| compound | symmetry | case | functional | remark | result |
|---|---|---|---|---|---|
| LaGaTe2 | P21/m | missing Te atom, site 2e at 0.72 0.25 0.93 | r²SCAN+rVV10 with HSE06 band edges | - | number of unpaired spins in charge state +2 0.00; number of unpaired spins in charge state +1 1; number of unpaired spins in charge state 0 0.00; number of unpaired spins in charge state -3 1 |
| marcasite-type RuTe2 | Pnnm | Te vacancy | r²SCAN with HSE06 band edges | further charges may be stable | number of unpaired spins in charge state -1 1; number of unpaired spins in charge state -2 0.00 |
| SrGaAlS4 | P4/nbm | substitutional Li impurity at the Sr site | r²SCAN with HSE06 band edges | further charges may be stable | number of unpaired spins in charge state +1 0.00; number of unpaired spins in charge state 0 1; number of unpaired spins in charge state -1 0.00 |
| Zn2Ti3O8 | P4332 | Zn vacancy | r²SCAN with HSE06 band edges | further charges may be stable | number of unpaired spins in charge state +2 2; number of unpaired spins in charge state -2 0.00 |
| Sr2MgWO6 | I4/m | Al on Mg's site | r²SCAN with HSE06 band edges | further charges may be stable | number of unpaired spins in charge state +1 0.00; number of unpaired spins in charge state 0 1 |
| AgCd2AlO4 | I-42m | Li on Cd's site | r²SCAN with HSE06 band edges | further charges may be stable | number of unpaired spins in charge state 0 1; number of unpaired spins in charge state -1 0.00 |
| calcium carbodiimide (CaCN2) | R-3m | substitutional Li impurity at the Ca site | r²SCAN with HSE06 band edges | further charges may be stable | number of unpaired spins in charge state 0 1; number of unpaired spins in charge state -1 0.00 |
| CsTa3O6(SeO3)2 | P-3m1 | substitutional W impurity at the Ta site, site 2d at 1/3 2/3 0.3 | r²SCAN with HSE06 band edges | - | number of unpaired spins in charge state +1 0.00; number of unpaired spins in charge state 0 1; number of unpaired spins in charge state -2 1 |